Calculated properties

When the Si-Si bond-breaking attack of OH⁻(aq) on the SiH$_{2}$(OH)-SiH$_{2}$F cluster model of silicon (3 extra explicit H2O, [etchant] = 1 M, associative pathway) is calculated with LC-ωPBE-D3(BJ)/SMD//B3LYP-D4 (remark: this method missed its lab check), the relative Gibbs energy of the post-reaction complex (25 °C, separated reactants as zero) is -89.4 kJ/mol.
We ran HSE06 on r2SCAN+rVV10 geometries on polar o-HfO$_{2}$ with 3.12% of the cations replaced by Pb and 1.56% of the O sites left vacant as compensation (σ = 0, single SQS configuration, Hf$_{31}$PbO$_{63}$) (remark: not checked against measurements) and found that its calculated energy band gap (counting any defect levels) is 4.3 eV.
We ran PBEsol ΔSCF on r2SCAN+rVV10 geometries on a C atom (bonded to H and 2 C; C-C 1.41 Å; one of 3 alike) of intact adsorbed MgCp2 on amorphous Al$_{2}$O$_{3}$ with 7.2 OH groups/nm² (adsorbed at an areal density of 0.90/nm²) (remark: its lab check passed, but had no case like this; one small patch, and a learned potential made the glass; the surface is metastable, as it has a lower form; partly dissociated, with a bond stretched by over 18%; a bond of the surface opens) and found that its C 1s core ionization energy (relative to the vacuum level of the surface with no adsorbate, calibrated using one experimental peak) is 287.94 eV.
When S-site Se in free-standing 1T-SnS$_{2}$ single layer is calculated with hybrid DFT (HSE06) (remark: one charge is never the lowest in HSE06 (negative U); a charge is only barely stable; such values missed their lab check), the (1+/2+) charge transition level above the VBM is 0.45 eV, the (1+/2+) charge transition level below the CBM is 2.08 eV and the charge-state transition energy E(+2/+1) on the absolute vacuum scale is -7.00 eV.
When the complex formed by aluminum on a lattice site and indium on a lattice site in elemental silicon (charge -1, spin 1/2, about C3v symmetry, nucleus: Si with 4 Si at 2.35 to 2.36 Å, 5.81 Å from the atom with the most spin, mean of 3 alike) is calculated with PBEsol on HSE06 geometries (remark: the isotropic part lacks core polarization), the ²⁹Si isotropic hf coupling (A$_{xx}$ + A$_{yy}$ + A$_{zz}$)/3 is -8.80 MHz and the anisotropic ²⁹Si hyperfine constant b (A∥ = a + 2b) is -1.66 MHz.
We ran ωB97M-V//r2SCAN+rVV10 on the reaction [C2H3O2]* + Mo(NtBu)2(NMe2)2 → NMe2* + [C2H3O2]Mo(NtBu)2(NMe2) (Mo(NtBu)2(NMe2)2 = bis(tert-butylimido)bis(dimethylamido)molybdenum) at a full inhibitor layer of acetic acid (bound by AcOH + OH* → C2H3O2* + H2O; 3.4 per nm²), less one molecule per cell, on amorphous SiO$_{2}$ with 4.1 OH/nm² (lateral cell area: 1.45 nm²) (remark: not checked against measurements; one patch of a glass that a learned potential made; the slab has a lower form) and found that its reaction energy with the products still adsorbed, referenced to the separated reactants is -1.17 eV.
We ran r2SCAN+rVV10 on the reaction Mg-O + H2O → Mg-OH + H-O of one molecule with one Mg-O bond in CaMgSi$_{2}$O$_{6}$ (amorphous) (at one 2.02 Å bond picked for a low transition state and for a low product, with the attacked Mg bonded to 5 O, and the leaving O to 1 Si, 1 Mg and 1 Ca at angles of 88° and 118° to the bond) (remark: barely checked against measurements; a learned potential made the glass; other bonds change too; probably about 0.2 eV too low, to judge by coupled cluster on molecules; the search is unsure in glasses with a metal; the attacked bond doesn't fully break; includes a lasting rearrangement of the glass) and found that its E(TS) − E(free molecule) − E(empty glass) is -0.96 eV.
We ran TASK on r2SCAN geometries on R3m InGaZnO$_{4}$ with 11.1% of the Ga atoms replaced by Al (1.4×10²¹ cm⁻³) (crystalline, separate Ga and Zn layers, periodic dopants (q = 0), undoped r2SCAN cell, w/o SOC) (remark: not checked against measurements) and found that its v$_{doped}$/v$_{undoped}$ (conduction band velocity, supercell folding corrected, at the filling level for one electron per dopant) is 0.99, its spectral weight of the unfolded conduction band at the level corresponding to one electron per dopant is 99 %, its Al character of the conduction band at the Fermi level corresponding to one electron per dopant is 0.5 % and its wavefunction weight of the undoped conduction band on the replaced atom, at the nominal Fermi level for one electron per impurity atom is 2.1 %.
We ran DFT (r2SCAN) on an O atom (bonded to 2 Ga and 2 Zn; to 2 Ga and 1 Zn without the defect; 2.53 Å from the defect) at interstitial H (charge -1; as H on metal; nearest metals Ga at 1.7 Å, In at 2.0 Å, In at 2.4 Å, In at 3.2 Å and Ga at 3.4 Å) in amorphous InGaZnO4 of low density (4.75 g/cm³) (remark: such values missed their lab check; a learned potential made the glass; usually not the lowest form at this charge) and found that its ¹⁷O NMR quadrupolar coupling parameter C_Q is 3.32 MHz and its electric field gradient asymmetry parameter is 0.81.
We ran ωB97X-D3(BJ) on the gas-phase reaction Ru(C2H5)Cp(CO) + cyclo[NHSiH2NHSiH2] → RuH(cyclo[NSiH2NHSiH2])(C2H5)Cp(CO) (second reactant: a molecular model of a silazane ring of two Si; surface modeled: silicon nitride) and found that its Hirshfeld partial charge on the Ru atom of the first reactant is 0.29 e.
We ran transition-state theory on ωB97M-V//r2SCAN+rVV10 on the reaction C11H19O2* + H* → Hthd at a full inhibitor layer of 2,2,6,6-tetramethyl-3,5-heptanedione (enol) (bound by Hthd + OH* → C11H19O2* + H2O; 1.7 per nm²) on amorphous HfO2 with 6.7 OH per nm² (1.19 nm² cell) (remark: r2SCAN+rVV10 missed its lab check on layers' densities and losses; one patch of a glass that a learned potential made) and found that its k$_{B}$ T² d ln k$_{fwd}$/dT at 250 °C is 1.24 eV, its decadic logarithm of the rate constant for the forward step in s⁻¹ at 250 °C is 1.0, its lg(k$_{rev}$/s⁻¹), T = 250 °C is 10.5, its k$_{B}$ T² d ln k$_{des}$/dT for the gaseous product at 250 °C is 1.07 eV and its log10 k in s⁻¹ for the product desorption step at 250 °C is 8.3.
We ran hybrid DFT (HSE06) on a germanium-on-zirconium substitution in monoclinic zirconium oxide (overall spin moment 0 μB when the defect charge is 0, 1 μB when it is -1) (remark: one charge is never the lowest (negative U)) and found that its (1−/0) charge transition level above the VBM is 4.00 eV and its (1−/0) charge transition level below the CBM is 1.29 eV.
We ran PBE0-D3(BJ)//ωB97X-D3(BJ) on the gas-phase dissociative electron attachment e⁻ + Zr(NEtMe)2 → Zr(NEtMe)⁻ + NEtMe (remark: not checked against measurements; a ground state's spin is unsure) and found that its thermochemical threshold E$_{th}$(0 K) is 3.32 eV.
When a near-interface N dangling bond back-bonded to three Ga for Si$_{3}$N$_{4}$ on polar Al$_{0.25}$Ga$_{0.75}$N faces (0.9 Å into the Al0.25Ga0.75N from interface 2, the N face, (000-1), of Al0.25Ga0.75N against Si3N4, total charge 0, reaction: N• + H2 → N-H + H) is calculated with DFT (r2SCAN) (remark: one path at one site in one model; the released atom ends up bonded, not free; the start is hardly a minimum; not checked against measurements), the ΔE‡ (forward) is 0.01 eV and the energy difference between final and initial states, E$_{f}$ − E$_{i}$ is -1.05 eV.
When a titanium-on-boron substitution in cubic boron nitride (q = +1, defect density 1×10²⁰ cm⁻³, without phonon-carrier scattering) is calculated with PBEsol (partly with r2SCAN force constants) + T-matrix and Boltzmann transport (remark: the same calculation in r2SCAN missed its lab check on dopants that give free carriers; the defect's scattering is probably a little low; from a small supercell, whose images affect the defect strongly), the mean phonon-defect scattering rate τ⁻¹ at a frequency of 3 THz is 1.2 ns⁻¹, the mean phonon-defect scattering rate τ⁻¹ at a frequency of 4 THz is 6.4 ns⁻¹, the mean phonon-defect scattering rate τ⁻¹ at a frequency of 6 THz is 450 ns⁻¹, the mean phonon-defect scattering rate τ⁻¹ at a frequency of 8 THz is 180 ns⁻¹, the mean phonon-defect scattering rate τ⁻¹ at a frequency of 12 THz is 110 ns⁻¹ and the mean phonon-defect scattering rate τ⁻¹ at a frequency of 16 THz is 120 ns⁻¹.
When a freestanding [010]-oriented nanowire, 0.58 nm in diameter, of rhodium monosilicide (Pnma, No. 62) (6 atoms/cell, cell formula Rh$_{3}$Si$_{3}$, 300 K, I ∥ wire axis) is calculated with DFT (r2SCAN) (remark: not checked against measurements), the G$_{ball}$ (ΔE$_{F}$ = -0.2 eV) is 2.02 G₀, the G$_{ball}$ (ΔE$_{F}$ = -0.1 eV) is 2.00 G₀, the G$_{ball}$ (ΔE$_{F}$ = +0.1 eV) is 1.60 G₀ and the G$_{ball}$ (ΔE$_{F}$ = +0.2 eV) is 1.75 G₀.
We ran DFT (PBEsol) on cleavage along the (110) plane of elemental iron (Im-3m, No. 229) (interlayer spacing 1.97 Å at the cleavage plane) and found that its largest site magnetic moment with the two halves pulled rigidly apart by 0.15 Å is 2.19 Bohr magnetons, its largest site magnetic moment with the two halves pulled rigidly apart by 0.3 Å is 2.26 Bohr magnetons, its largest site magnetic moment with the two halves pulled rigidly apart by 0.45 Å is 2.32 Bohr magnetons, its largest site magnetic moment with the two halves pulled rigidly apart by 0.6 Å is 2.35 Bohr magnetons, its largest site magnetic moment with the two halves pulled rigidly apart by 0.8 Å is 2.39 Bohr magnetons and its largest site magnetic moment with the two halves pulled rigidly apart by 1.05 Å is 2.42 Bohr magnetons.
When the reaction Ru(Cp)* → Ru(cyclo[CCHCHCHCH])* + H* on Ru(0001) precovered with 3.9 CN per nm² (simulation cell of 1.02 nm² in the surface plane) is calculated with rev-vdW-DF2 (remark: this method missed its lab check on clean surfaces' barriers; it binds differently on the clean surface), the E$_{TS}$(covered) − E$_{TS}$(clean), both relative to the gas phase is -0.35 eV.
When a Ga atom (bonded to 4 O; 3.47 Å from the defect) at an O vacancy (charge 0; the missing O was bonded to 3 Ga; nearest metals Ga at 1.4 Å, Ga at 1.7 Å, Ga at 2.1 Å, Ga at 3.5 Å and Ga at 3.5 Å) in amorphous phase of In-Ga-Zn-O with 1:3:2 cation stoichiometry is calculated with DFT (r2SCAN) (remark: such values missed their lab check; a learned potential made the glass), the quadrupole interaction constant C_Q of the ⁷¹Ga nucleus is -7.6 MHz and the electric field gradient asymmetry parameter is 0.43.
We ran ωB97X-D3(BJ) on gaseous FeH(CO)3⁺ (triplet, cation of: tricarbonylhydridoiron) and found that its lowest spin population on any one carbonyl ligand from Hirshfeld analysis is -0.04 and its max Hirshfeld ρ$_{spin}$ on one CO ligand is 0.01.
We ran ωB97M-V/SMD//B3LYP-D4 on HO$_{2}$⁻-mediated Si–H bond oxidation of the SiGe model cluster SiH(GeH$_{3}$)$_{2}$–H in aqueous solution (multistep oxidation in 1 M etchant with 3 extra explicit solvent waters) (remark: this method missed its lab check) and found that its ΔE‡_elec(gas) contribution to ΔG‡ (25 °C) is -50.0 kJ/mol, its implicit solvation contribution to the free energy barrier at 25 °C is 84.8 kJ/mol, its zero-point correction to the Gibbs free energy barrier at 25 °C is 1.3 kJ/mol, its thermal enthalpy contribution to ΔG‡ at 25 °C is 1.1 kJ/mol and its entropy term (-TΔS) of the free energy barrier at 25 °C is 51.0 kJ/mol.
We ran RPBE//r2SCAN+rVV10 on the reaction AlCl* + F* + SiCl4(g) → AlCl2* + SiFCl3(g) at a top Al atom (originally bonded to 5 F) on α-AlF3(11-20) (1.39 nm² cell) (remark: not checked against measurements; a state may be metastable) and found that its reaction energy of ligand uptake is 0.53 eV.
We ran DFT (LDA) on the P21/c monoclinic phase of HfO$_{2}$ with Lu dopants at 6.25% of cation sites and charge-neutralizing O vacancies at 1.56% of sites (σ = 0, single SQS configuration, Hf$_{30}$Lu$_{2}$O$_{63}$) (remark: not checked against measurements) and found that its shortest cell edge in the pseudocubic setting is 5.066 Å, its intermediate pseudocubic lattice parameter is 5.149 Å and its long-axis lattice parameter of the pseudocubic cell is 5.227 Å.
When the gas-phase dissociation SiH3(Me-amd) → SiH2(Me-amd) + H (Me-amd: N,N'-dimethylacetamidinato) is calculated with CCSD(T)//ωB97X-D3(BJ) (remark: not checked against measurements), the bond dissociation energy (BDE) at 0 K is 3.89 eV.